Simulation summary

[DFT-HSE06] MgO (magnesium oxide), Na(Mg), charge 0, spin 1/2, about Cs symmetry, nucleus: Na with 6 O at 2.17 to 2.23 Å, part of the defect, 2.23 Å from the atom with the most spin (remark: HSE06, which gave the structure, may spread the hole too far; its structure isn't quite that of the measured centre; the isotropic part lacks core polarization): smallest-magnitude principal value of the ²³Na hyperfine tensor = -10.4 MHz, A(²³Na) principal component of intermediate magnitude = -20.7 MHz, ²³Na HFC principal value A_i (largest in magnitude) = -20.7 MHz